Simulation summary

- Si-Si bond breaking by HF in the presence of H3O⁺ in water for silicon modeled as a SiH2(OH)-SiH3 cluster, 3 further explicit waters, etchant at 1 mol/L, its parts already together, associative path: B3LYP-D4/C-PCM (remark: this method missed its lab check) increase in Gibbs energy at 25 °C across the pair of points setting the barrier in ωB97M-V 123.6 kJ mol⁻¹
- the aqueous cleavage of the Si-H bond of Si(OSiH3)(SiH3)2-H (a cluster model of silicon's native oxide) by HF with H3O⁺, 3 further explicit waters, etchant at 1 mol/L, its parts already together, associative path: B3LYP-D4/C-PCM (remark: this method missed its lab check) increase in Gibbs energy at 25 °C across the pair of points setting the barrier in ωB97M-V 94.0 kJ mol⁻¹
- Mo–N bond breaking by HF(aq) aided by H3O⁺(aq) at an oxidized molybdenum nitride surface (cluster model: MoO2(OH)-NHMoO2OH), 3 further explicit waters, etchant at 1 mol/L, its parts already together, a path on which the metal first binds the new group: B3LYP-D4/C-PCM (remark: this method missed its lab check; the metal has fewer neighbors than in many solids, so may react far more easily than its film; the metal may hold too few waters; ωB97M-V's barriers on metals are below measured ones; forms with a further bridge, which can be much lower, were left out) increase in Gibbs energy at 25 °C across the pair of points setting the barrier in ωB97M-V 26.4 kJ mol⁻¹
- breaking of the Ti-O bond in a cluster model of TiO2, Ti(OH)2F-OTi(OH)3, on reaction with H3PO4 in the aqueous phase, 3 further explicit waters, etchant at 1 mol/L, a path on which the metal first binds the new group: B3LYP-D4/C-PCM (remark: this method missed its lab check; the vibrations don't confirm a saddle; the metal has fewer neighbors than in many solids, so may react far more easily than its film; the metal may hold too few waters; ωB97M-V's barriers on metals are below measured ones; forms with a further bridge, which can be much lower, were left out) increase in Gibbs energy at 25 °C across the pair of points setting the barrier in ωB97M-V 45.5 kJ mol⁻¹
- Si–Ge bond cleavage in Si(GeH3)(OH)2-GeH3 (a cluster model of SiGe) by HF2⁻ in aqueous solution, 2 further explicit waters, etchant at 1 mol/L, associative path: B3LYP-D4/C-PCM (remark: this method missed its lab check; ωB97M-V's barriers for Ge and SiGe are far above those from measured etch rates) increase in Gibbs energy at 25 °C across the pair of points setting the barrier in ωB97M-V 53.4 kJ mol⁻¹
- the aqueous cleavage of the Si-O bond of Si(CH2Cl)(CH3)2-OSiH3 (a cluster model of a silylated oxide or low-k film) by water, 3 further explicit waters, in pure water, associative path: B3LYP-D4/C-PCM (remark: this method missed its lab check) increase in Gibbs energy at 25 °C across the pair of points setting the barrier in ωB97M-V 146.1 kJ mol⁻¹
- In(OH)2(H2O)–PH2 + H2O (aqueous In–P cleavage, InP cluster model), 4 further explicit waters, in pure water, hydrolysis: B3LYP-D4/C-PCM (remark: this method missed its lab check; the metal has fewer neighbors than in many solids, so may react far more easily than its film; the metal may hold too few waters; ωB97M-V's barriers on metals are below measured ones) increase in Gibbs energy at 25 °C across the pair of points setting the barrier in ωB97M-V 83.5 kJ mol⁻¹
- Si–N bond scission by NH4⁺/HF2⁻ in water for the Si(OH)2F-NHSiH3 cluster model of silicon nitride, 3 further explicit waters, etchant at 1 mol/L, its parts already together, associative path: B3LYP-D4/C-PCM (remark: this method missed its lab check; ωB97M-V's Si-N barriers are far below those from measured etch rates) increase in Gibbs energy at 25 °C across the pair of points setting the barrier in ωB97M-V 43.7 kJ mol⁻¹
- the aqueous cleavage of the Si-O bond of Si(CH3)(OH)2-OSi(OH)3 (a cluster model of a low-k organosilicate) by H2F3⁻, 3 further explicit waters, etchant at 1 mol/L, associative path: B3LYP-D4/C-PCM (remark: this method missed its lab check) increase in Gibbs energy at 25 °C across the pair of points setting the barrier in ωB97M-V 72.4 kJ mol⁻¹
- the aqueous cleavage of the Si-Ge bond of SiH2(GeH3)-GeH3 (a cluster model of SiGe) by HF2⁻, 6 further explicit waters, etchant at 1 mol/L, associative path: B3LYP-D4/C-PCM (remark: this method missed its lab check; rough, as its top isn't a saddle; ωB97M-V's barriers for Ge and SiGe are far above those from measured etch rates) increase in Gibbs energy at 25 °C across the pair of points setting the barrier in ωB97M-V 101.4 kJ mol⁻¹
- Si-H bond cleavage of cluster SiH(GeH3)2-H (SiGe model) by H2O(aq) helped by H3PO4, 3 further explicit waters, etchant at 1 mol/L, direct path with no adduct: B3LYP-D4/C-PCM (remark: this method missed its lab check) increase in Gibbs energy at 25 °C across the pair of points setting the barrier in ωB97M-V 138.1 kJ mol⁻¹
- Si–N bond-breaking reaction of Si(NH2)(OH)2-NHSiH3 (a cluster representing silicon nitride) with HF and H3PO4 in water, 3 further explicit waters, etchant at 1 mol/L, its parts already together, associative path: B3LYP-D4/C-PCM (remark: this method missed its lab check; probably overstates the barrier, as another protonated group would leave first; ωB97M-V's Si-N barriers are far below those from measured etch rates) increase in Gibbs energy at 25 °C across the pair of points setting the barrier in ωB97M-V 51.3 kJ mol⁻¹
- Si–C bond breaking by OH⁻ ions in aqueous solution for Si(OH)3–C6H5, a cluster model of an unexposed or plasma-treated low-k dielectric film, 3 further explicit waters, etchant at 1 mol/L, associative path: B3LYP-D4/C-PCM (remark: this method missed its lab check; B3LYP-D4 and ωB97M-V disagree, so the saddle may be misplaced) increase in Gibbs energy at 25 °C across the pair of points setting the barrier in ωB97M-V 150.6 kJ mol⁻¹
- HF2⁻-induced Si–O bond scission in Si(CH3)F2–OSiH3 (low-k OSG cluster model) in aqueous solution, 3 further explicit waters, etchant at 1 mol/L, associative path: B3LYP-D4/C-PCM (remark: this method missed its lab check; the vibrations don't confirm a saddle) increase in Gibbs energy at 25 °C across the pair of points setting the barrier in ωB97M-V 67.7 kJ mol⁻¹
- Si-N bond breaking by H2O (NH3-assisted, aqueous, Si3N4 cluster model Si(NHSiH3)2(NH2)-NHSiH3), 3 further explicit waters, etchant at 1 mol/L, associative path: B3LYP-D4/C-PCM (remark: this method missed its lab check; ωB97M-V's Si-N barriers are far below those from measured etch rates) increase in Gibbs energy at 25 °C across the pair of points setting the barrier in ωB97M-V 81.1 kJ mol⁻¹
- Si-Ge bond oxidation by H2O2 + NH3 in water (SiGe, cluster model SiH(GeH3)(OH)-GeH3), 3 further explicit waters, etchant at 1 mol/L, its parts already together, multistep oxidation: B3LYP-D4/C-PCM (remark: this method missed its lab check; ωB97M-V's barriers for Ge and SiGe are far above those from measured etch rates) increase in Gibbs energy at 25 °C across the pair of points setting the barrier in ωB97M-V 44.1 kJ mol⁻¹
- W–N bond cleavage in WO2(OH)-NHWO2OH (a cluster model of an oxidized tungsten nitride surface) by HCl in aqueous solution, 3 further explicit waters, etchant at 1 mol/L, its parts already together, a path on which the metal first binds the new group: B3LYP-D4/C-PCM (remark: this method missed its lab check; the metal has fewer neighbors than in many solids, so may react far more easily than its film; the metal may hold too few waters; ωB97M-V's barriers on metals are below measured ones; forms with a further bridge, which can be much lower, were left out) increase in Gibbs energy at 25 °C across the pair of points setting the barrier in ωB97M-V 16.5 kJ mol⁻¹
- breaking of the Ga-P bond in a cluster model of GaP, Ga(OH)2(H2O)-PH2, on reaction with H3PO4 in the aqueous phase, 3 further explicit waters, etchant at 1 mol/L, a path on which the metal first binds the new group: B3LYP-D4/C-PCM (remark: this method missed its lab check; the metal has fewer neighbors than in many solids, so may react far more easily than its film; the metal may hold too few waters; ωB97M-V's barriers on metals are below measured ones) increase in Gibbs energy at 25 °C across the pair of points setting the barrier in ωB97M-V 67.5 kJ mol⁻¹
- the aqueous cleavage of the Si-Cl bond of Si(SiH3)3-Cl (a cluster model of silicon after a halogen's etch) by HF, no further explicit waters, etchant at 1 mol/L, direct path with no adduct: B3LYP-D4/C-PCM (remark: this method missed its lab check) increase in Gibbs energy at 25 °C across the pair of points setting the barrier in ωB97M-V 154.6 kJ mol⁻¹
- aqueous cleavage of the Si-Si bond of Si(OH)-Si at a corner of a ten-atom cage cut from silicon and capped with H, as on a (111) face (a cluster model of silicon) by water (helped by NH3), 3 further explicit waters, etchant at 1 mol/L, direct path with no adduct: B3LYP-D4/C-PCM (remark: this method missed its lab check) increase in Gibbs energy at 25 °C across the pair of points setting the barrier in ωB97M-V 76.9 kJ mol⁻¹
- the aqueous cleavage of the Si-Si bond of Si(SiH3)(OH)2-SiH3 (a cluster model of silicon) by F⁻, 4 further explicit waters, etchant at 1 mol/L, associative path: B3LYP-D4/C-PCM (remark: this method missed its lab check) increase in Gibbs energy at 25 °C across the pair of points setting the barrier in ωB97M-V 44.3 kJ mol⁻¹
- aqueous cleavage of the Ge-S bond of Ge(OH)3-SGeH3 (a cluster model of sulfur-passivated germanium) by HF, 3 further explicit waters, etchant at 1 mol/L, associative path: B3LYP-D4/C-PCM (remark: this method missed its lab check) increase in Gibbs energy at 25 °C across the pair of points setting the barrier in ωB97M-V 71.6 kJ mol⁻¹
- B–O bond cleavage in B(OH)2-OSi(OH)3 (a borosilicate glass cluster model) by HF in aqueous solution, 4 further explicit waters, etchant at 1 mol/L, associative path: B3LYP-D4/C-PCM (remark: this method missed its lab check) increase in Gibbs energy at 25 °C across the pair of points setting the barrier in ωB97M-V 40.9 kJ mol⁻¹
- Si–O bond cleavage in Si(OSiH3)(OH)F-OSiH3 (a cluster model of SiO2) by H2PO4⁻ in aqueous solution, 3 further explicit waters, etchant at 1 mol/L, associative path: B3LYP-D4/C-PCM (remark: this method missed its lab check) increase in Gibbs energy at 25 °C across the pair of points setting the barrier in ωB97M-V 42.2 kJ mol⁻¹
- the aqueous cleavage of the Si-N bond of Si(NHSiH3)2(OH)-NHSiH3 (a cluster model of silicon nitride) by H2O2 (keeping its O-O bond), 3 further explicit waters, etchant at 1 mol/L, associative path: B3LYP-D4/C-PCM (remark: this method missed its lab check; ωB97M-V's Si-N barriers are far below those from measured etch rates) increase in Gibbs energy at 25 °C across the pair of points setting the barrier in ωB97M-V 92.2 kJ mol⁻¹
- Ge-Si bond oxidation by H2O2 + HCl in water (SiGe, cluster model Ge(SiH3)3-SiH3), 3 further explicit waters, etchant at 1 mol/L, its parts already together, one-step oxidation: B3LYP-D4/C-PCM (remark: this method missed its lab check; ωB97M-V's barriers for Ge and SiGe are far above those from measured etch rates) increase in Gibbs energy at 25 °C across the pair of points setting the barrier in ωB97M-V 117.4 kJ mol⁻¹
- reaction of H2O2 with Sn(OH)2F–OSn(OH)3 (model compound for SnO2) in water that cleaves the Sn–O linkage but not the reagent's O–O bond, 3 further explicit waters, etchant at 1 mol/L, a path on which the metal first binds the new group: B3LYP-D4/C-PCM (remark: this method missed its lab check; the metal has fewer neighbors than in many solids, so may react far more easily than its film; the metal may hold too few waters; ωB97M-V's barriers on metals are below measured ones; forms with a further bridge, which can be much lower, were left out) increase in Gibbs energy at 25 °C across the pair of points setting the barrier in ωB97M-V 44.1 kJ mol⁻¹
- the aqueous oxidation of the Si-Si bond of SiF3-SiH3 (a cluster model of silicon) by H2O2 with HCl, 3 further explicit waters, etchant at 1 mol/L, its parts already together, multistep oxidation: B3LYP-D4/C-PCM (remark: this method missed its lab check) increase in Gibbs energy at 25 °C across the pair of points setting the barrier in ωB97M-V 52.5 kJ mol⁻¹
- H2PO4⁻ attack on the Si-O bond of Si(OH)2-O in the Si(OH)2O(SiH2O)3 ring, a cluster model of SiO2, in water, 3 further explicit waters, etchant at 1 mol/L, associative path: B3LYP-D4/C-PCM (remark: this method missed its lab check) increase in Gibbs energy at 25 °C across the pair of points setting the barrier in ωB97M-V 69.9 kJ mol⁻¹
- the aqueous oxidation of the Ge-Ge bond of GeH(GeH3)2-GeH3 (a cluster model of germanium) by H2O2 with F⁻, 3 further explicit waters, etchant at 1 mol/L, its parts already together, one-step oxidation: B3LYP-D4/C-PCM (remark: this method missed its lab check; ωB97M-V's barriers for Ge and SiGe are far above those from measured etch rates) increase in Gibbs energy at 25 °C across the pair of points setting the barrier in ωB97M-V 152.7 kJ mol⁻¹
- cleavage of the Si–Si bond in the Si cluster model SiH(SiH3)2-SiH3 by aqueous F⁻, 2 further explicit waters, etchant at 1 mol/L, associative path: B3LYP-D4/C-PCM (remark: this method missed its lab check) increase in Gibbs energy at 25 °C across the pair of points setting the barrier in ωB97M-V 122.8 kJ mol⁻¹
- the aqueous oxidation of the Si-Si bond of SiF3-SiH3 (a cluster model of silicon) by H2O2 with NH3, 3 further explicit waters, etchant at 1 mol/L, its parts already together, multistep oxidation: B3LYP-D4/C-PCM (remark: this method missed its lab check; a deeper minimum may come first, from which it would be higher) increase in Gibbs energy at 25 °C across the pair of points setting the barrier in ωB97M-V 22.8 kJ mol⁻¹